{"formula": "Mg3AlP3", "sg": "P2_1/c", "xc": "HSE06 hybrid DFT", "theoretical least direct gap [eV]": 2.42}
{"formula": "2H-tungsten disulphide", "case": "(0001) facet", "xc": "r2SCAN+rVV10", "surface energy [J/m2]": 0.2}